Q: What does MACE-MPA-0 (machine-learned potential) give for neutral Ti on the Pd site (14-fold site) in Ti3Pd4 (space group R-3, rhombohedral) (28-site supercell, μ_Pd at the Pd-rich limit)?
A: The formation energy is 2.28 eV.

Task: estimate the HSE06 result for a neutral Se vacancy in a sheet of PtPd2Te3Se3 (36-atom simulation cell, with respect to the elemental phases).
Answer: formation energy 1.20 eV

Q: What does PBEsol give for the neutral B interstitial in Ta2NbMoCo8 (space group P3m1, trigonal) (36-atom simulation cell, with respect to the elemental phases)?
A: The formation energy is 0.60 eV.

Q: What does MACE-MPA-0 (machine-learned potential) give for a neutral Sb vacancy (site 2 of 3) in In7As2Sb5 (space group C2/m, monoclinic) (42-atom simulation cell, with respect to the elemental phases)?
A: The formation energy is 0.12 eV.

Task: estimate the r2SCAN+rVV10+SOC result for neutral Cu on the Al site (site 5 of 5) in Ag2Cu5Al5 (space group P3m1, trigonal) (48-atom simulation cell, with respect to the elemental phases) (remark: doubtful: it includes the strain energy of another functional's geometry).
Answer: formation energy -0.47 eV

Task: estimate the r2SCAN result for a neutral Se vacancy (site 8 of 8) in Cd7ZnSe8 (space group Cm, monoclinic) (32-atom simulation cell, with respect to the elemental phases).
Answer: formation energy 2.91 eV

Q: What does r2SCAN+SOC give for a neutral Pd vacancy (next to 2 Au and 10 Pd) in Pd8Au (space group I4/mmm, tetragonal) (27-site supercell, μ_Au at the Au-rich limit) (remark: doubtful: it includes the strain energy of another functional's geometry)?
A: The formation energy is 1.22 eV.

Q: What does HSE06 give for a neutral Ti vacancy (site 2 of 4) in ZrTi7N8 (space group Cmmm) (32-atom cell, from the pure elements) (remark: doubtful: it includes the strain energy of another functional's geometry)?
A: The formation energy is 3.62 eV.

Q: What does PBEsol give for a neutral Ca vacancy in CaPb3 (space group Pm-3m) (32-atom cell, Ca-rich)?
A: The formation energy is 2.04 eV.

Task: estimate the LDA result for a neutral In vacancy in Au3In (space group Pm-3m, cubic) (32-site supercell, μ_Au at the Au-rich limit) (remark: doubtful: it includes the strain energy of another functional's geometry).
Answer: formation energy 1.45 eV

Task: estimate the r2SCAN result for a neutral P vacancy in ZrIr5P (space group P4/mmm) (28-atom cell, from the pure elements).
Answer: formation energy 5.10 eV

Q: What does r2SCAN+D3(BJ) give for a neutral Y vacancy in BaY3Ru (space group P63/mmc) (30-atom cell, from the pure elements) (remark: doubtful: it includes the strain energy of another functional's geometry)?
A: The formation energy is 2.50 eV.